{"compound": "K2ZrSi3O9", "space_group": "P63/m", "system": "P on Si's site", "method": "r²SCAN with HSE06 band edges", "remark": "further charges may be stable", "number of unpaired spins in charge state +1": 0.00, "number of unpaired spins in charge state 0": 1, "number of unpaired spins in charge state -1": 0.00}